| Formula | System | Functional | Remark | k_ion (Maxwellian electrons, k_BT = 2 eV) [m³/s] | k_ion (Maxwellian electrons, k_BT = 3 eV) [m³/s] | k_ion (Maxwellian electrons, k_BT = 5 eV) [m³/s] | k_ion (Maxwellian electrons, k_BT = 10 eV) [m³/s] |
|---|---|---|---|---|---|---|---|
| gaseous SeCl(NMe2) | name: chloro(dimethylamido)selenium | binary-encounter-Bethe (BEB) theory on Hartree-Fock orbitals with an ωB97M-V threshold | not checked against measurements | 4.8e-16 | 3.5e-15 | 2.1e-14 | 1e-13 |
| gaseous CHFCl2 | name: dichlorofluoromethane | binary-encounter-Bethe (BEB) theory on Hartree-Fock orbitals with an ωB97M-V threshold | not checked against measurements | 9.1e-17 | 1e-15 | 8.4e-15 | 5.1e-14 |
| gaseous SnMeF | name: fluoro(methyl)tin | binary-encounter-Bethe (BEB) theory on Hartree-Fock orbitals with an ωB97M-V threshold | not checked against measurements | 3.3e-16 | 2.1e-15 | 1.2e-14 | 5.7e-14 |
| gaseous NbOF3 | name: trifluorooxoniobium | binary-encounter-Bethe (BEB) theory on Hartree-Fock orbitals with an ωB97M-V threshold | not checked against measurements; Hartree-Fock's electronic state may differ from DFT's | 2.6e-17 | 3.7e-16 | 3.9e-15 | 3e-14 |
| gaseous YCl2 | name: yttrium dichloride | binary-encounter-Bethe (BEB) theory on Hartree-Fock orbitals with an ωB97M-V threshold | not checked against measurements; Hartree-Fock's electronic state may differ from DFT's | 1.1e-15 | 5.4e-15 | 2.4e-14 | 9.7e-14 |
| gaseous benzotriazole | - | binary-encounter-Bethe (BEB) theory on Hartree-Fock orbitals with an ωB97M-V threshold | not checked against measurements | 4.9e-16 | 3.5e-15 | 2.1e-14 | 1.1e-13 |
| gaseous SiMe2(SiH3) | name: dimethyl(silyl)silicon | binary-encounter-Bethe (BEB) theory on Hartree-Fock orbitals with an ωB97M-V threshold | not checked against measurements | 7.7e-16 | 4.5e-15 | 2.4e-14 | 1.1e-13 |
| gaseous SiH3O | name: siloxy radical | binary-encounter-Bethe (BEB) theory on Hartree-Fock orbitals with an ωB97M-V threshold | not checked against measurements | 5.2e-17 | 6e-16 | 5.1e-15 | 3.1e-14 |
| gaseous CrCp2 | name: bis(cyclopentadienyl)chromium | binary-encounter-Bethe (BEB) theory on Hartree-Fock orbitals with an ωB97M-V threshold | not checked against measurements; Hartree-Fock's electronic state may differ from DFT's | 1.5e-15 | 7.8e-15 | 4e-14 | 1.8e-13 |
| gaseous YF3 | name: yttrium trifluoride | binary-encounter-Bethe (BEB) theory on Hartree-Fock orbitals with an ωB97M-V threshold | not checked against measurements; Hartree-Fock's electronic state may differ from DFT's | 2.3e-17 | 3.5e-16 | 3.7e-15 | 2.8e-14 |
| gaseous GaCl2(NEtMe) | name: dichloro(ethylmethylamido)gallium | binary-encounter-Bethe (BEB) theory on Hartree-Fock orbitals with an ωB97M-V threshold | not checked against measurements | 3.8e-16 | 3.1e-15 | 2.2e-14 | 1.2e-13 |
| gaseous CI | name: iodomethylidyne radical | binary-encounter-Bethe (BEB) theory on Hartree-Fock orbitals with an ωB97M-V threshold | not checked against measurements | 3.2e-16 | 2.3e-15 | 1.3e-14 | 5.9e-14 |